{"formula": "Sc5CoAl4", "sg": "P4/mmm", "xc": "DFT (r2SCAN)", "imaginary part of the interband dielectric function at 0.5 eV": 24, "imaginary part of the interband dielectric function at 0.75 eV": 25, "imaginary part of the interband dielectric function at 1 eV": 21, "imaginary part of the interband dielectric function at 1.25 eV": 23, "imaginary part of the interband dielectric function at 1.5 eV": 28, "imaginary part of the interband dielectric function at 2 eV": 24}
{"formula": "In6Ag3Sr2", "sg": "P-62m, no. 189", "xc": "DFT (r2SCAN)", "imaginary part of the interband dielectric function at 3 eV": 13, "imaginary part of the interband dielectric function at 5 eV": 3.0}
{"formula": "IrFeP", "sg": "F-43m, no. 216", "xc": "DFT (r2SCAN)", "imaginary part of the interband dielectric function at 3 eV": 11, "imaginary part of the interband dielectric function at 5 eV": 7.3}
{"formula": "TaRu7", "sg": "P-6m2", "xc": "DFT (r2SCAN)", "imaginary part of the interband dielectric function at 3 eV": 26, "imaginary part of the interband dielectric function at 5 eV": 13}